Simulation summary

| compound | symmetry | system | theory | remark | result |
|---|---|---|---|---|---|
| chalcopyrite cadmium tin phosphide | - | - | PET-MAD-S 1.6 (machine-learned potential) | - | incompressibility 61 GPa |
| Mg2CdZn2O5 | R3m | neutral native Zn interstitial (Zn_i), 30 atoms per supercell, pure elements as reference | SevenNet-0 (machine-learned potential) | - | energy of formation 2.3 eV |
| YOCl | P4/nmm | S substituting for Cl, under -1.5% of biaxial strain in the (001) plane, 1 in 8 | revTPSS | doubtful: it includes the strain energy of another functional's geometry | energy of substitution 2.7 eV |
| Nb2AlC MAX phase | P63/mmc | Si substituting for Al, under -0.75% of biaxial strain in the (0001) plane (on the ordered crystal's own axes), 1 in 8 | DFT-PBE | - | unit-cell edge length a 3.093 Å; cell length c 13.90 Å; mean dopant-site bond length (CN = 12) 2.957 Å; change in cell volume per atom -0.766 % |
| ZrPtSe4 | P2/m | sheet, 3 layers | PBE+D3(BJ) | doubtful: the cells may differ in a second way, such as a distortion that only some of them made, so their differences needn't come from the stated change | cleavage energy E_cl 0.2 J/m² |
| silver indium selenide | P4/nmm | - | DFT-PBEsol | - | unit-cell edge length a 3.914 Å; cell length c 11.44 Å |
| KNaI2 | R-3m | (11-20) surface, 4.7 Å film | HSEsol | - | electron affinity (EA) 1.8 eV |
| InAl4P3As2 | R3m | - | DFT-PBE | - | direction-averaged hole mass m_h (harmonic mean) 0.299 m₀; G_H 40.17 GPa; modulus of elasticity (Hill average) 101.4 GPa; C11 132.0 GPa; C12 44.50 GPa |